Formula  Space group  Method  Remark  Largest atomic magnetic moment [Bohr magnetons]  Saturation magnetic polarisation Js [T]  Magnitude of the spin polarisation of the Fermi-level density of states [%]  min(E_non-FM) − EFM [meV per magnetic atom]
YbAuSi  P6_3/mmc, no. 194  r2SCAN meta-GGA  -  0.32  0.09  75  1.7
Lu2Co2Sn  P4/mbm, no. 127  r2SCAN meta-GGA  the magnetic order is undecided  1.47  0.00  0.0  -4.4